{"compound": "Cu4Zn2SnGeSe8", "space_group": "Amm2", "method": "WC", "remark": "doubtful: it includes the strain energy of another functional's geometry", "energy of mixing ΔE_mix (reference states: Cu2ZnSnSe4 and Cu2ZnGeSe4, both in space group I-42m) [meV per atom]": 2.909}